First-principles data

According to r2SCAN+rVV10, In₅Ga₃Te₂₀ (I4̄) has a volume of 33.3 Å³/atom.

According to r²SCAN, LiGaTi2O6 (Cm) has a volume of 10.8 Å³/atom.

According to r²SCAN, FePtSb₅As (C2/m) has a volume of 23.6 Å³/atom.

According to r²SCAN, Ca3NiN (Cmcm) has a volume of 21.0 Å³/atom.

At the r2SCAN+U level, K5Cu3O4 (Cmc21) shows a volume of 20.9 Å³/atom.

According to r2SCAN+rVV10, Au₂SbAsTe₂ (Cc) has a volume of 26.2 Å³/atom.

According to r2SCAN+rVV10, BiCuO2 (P21/m) has a volume of 15.8 Å³/atom.

At the r²SCAN level, RhGa₅ (I4/mcm) shows a volume of 16.7 Å³/atom.